Computed values

compound; space group; system; method; remark; result
Ti2GaC MAX phase; P63/mmc; Co substituting for Ga, 1 in 8; PBEsol; -; "electronic density of states near the Fermi level (within about 0.4 eV) 0.537 states/eV per atom; spin polarisation in the vicinity of the Fermi level -5.88 %; total spin moment m_s of the cell 0.466 μB; highest spin magnetic moment among all atomic sites 0.904 μB"
Fe₄Co₃Pd; I4₁/amd, #141; -; PET-OMat-S (machine-learned potential); without LO-TO splitting; maximum zone-center phonon frequency (no LO-TO splitting) 270 cm⁻¹
Si2Te; Cmcm; sheet, 3 layers; r²SCAN+rVV10; -; vacuum work function 4.1 eV
NaCl-type thorium(IV) carbide(001); -; thickness t = 7.9 Å; rev-vdW-DF2; -; vacuum work function 3.1 eV
Sn₅Te₇; P3̄m1, #164; Sb substituting for Sn (site 3 of 3), 20% Sb doping; r²SCAN+rVV10; -; electronic density of states near the Fermi level (within about 0.4 eV) 0.482 states/eV per atom
Sc3In3Ga2N8; C2/m; neutral Ga-on-In antisite (site 2 of 2), 48-atom cell, from the pure elements; r²SCAN+rVV10; doubtful: it includes the strain energy of another functional's geometry; defect formation energy -0.3 eV
TiCuAl; P6̄m2, #187; -; r2SCAN; -; volume per atom 15 Å³ per atom
CeAl₂Ge₂(112̄0); P3̄m1, #164; thickness t = 8.5 Å; PBEsol; doubtful; net magnetic moment μ 0.2 μ_B/atom
Mo₆MnFeAl₄C₄; Cm, #8; -; r2SCAN; -; net magnetic moment μ 0.2 μ_B/atom
FeAlO4; I41md; neutral Al vacancy, 36-atom cell; HSE06; not the ground state; "computed E_LUMO − E_HOMO 0.000 eV; total spin moment m_s of the cell 21 μB; highest spin magnetic moment among all atomic sites 2.480 μB"
Pd; Fm-3m; (311) surface, 8.2 Å film; r²SCAN+SOC; -; electronic density of states near the Fermi level (within about 0.2 eV) 1.963 states/eV per atom
Pb₈S₄SeTe₃; P1̄, #2; neutral Pb on the S site (site 1 of 2), 32-atom supercell, elemental reference states; r²SCAN+rVV10; doubtful: it includes the strain energy of another functional's geometry; defect formation energy 3.0 eV
Y4Al2O; -; (100) film, about 11 Å thick (on the ordered crystal's own axes), with Sc for the outermost Y; HSE06; -; computed band gap 0.0 eV
La3AgAl3Ge2; P-62m; (10-10) surface, 18.9 Å film; PBEsol; -; specific surface energy 1.1 J/m²
V2Se; P4/nmm; -; PBEsol+DMFT; -; "largest lasting magnetic moment of any d shell in the paramagnetic regime 0.258 μB; largest equal-time local magnetic moment of any d shell 1.903 μB; quasiparticle mass renormalization 1.295"
CdInGaO₄; Cm, #8; Ag substituting for Cd, 1 in every 4 substituted; PBEsol+D3(BJ); -; "total spin moment m_s of the cell 0.937 μB; highest spin magnetic moment among all atomic sites 0.386 μB"
Au3Ag9Sn4; P3m1; -; HSE06; -; ΔH_f 0.1 eV/atom
Ga₄PBi₂Sb; P4̄2m, #111; -; PBEsol+D3(BJ); -; volume per atom 27 Å³ per atom
BaIrGe3; I4mm; Pb substituting for Ge (4-fold site), 1 in 15; PBEsol; -; electronic density of states near the Fermi level (within about 0.4 eV) 0.399 states/eV per atom
HfRuPdGa; I4̄m2, #119; neutral H interstitial, 32 atoms per supercell; HSE06; -; electronic density of states near the Fermi level (within about 0.4 eV) 0.233 states/eV per atom
corundum-type dititanium trioxide; R3̄c, #167; Mn substituting for Ti, 1 in every 16 substituted; PBEsol; -; ΔE_sub 2.9 eV
Fr₈HfZrTe₈; Amm2, #38; -; HSE06; -; volume per atom 54 Å³ per atom
V3Cr3Pd2; R32; -; r2SCAN; doubtful; volume per atom 14 Å³ per atom
Cs₃BAs₂(110); C2/c, #15; thickness t = 13.5 Å; r2SCAN; -; specific surface energy 0.2 J/m²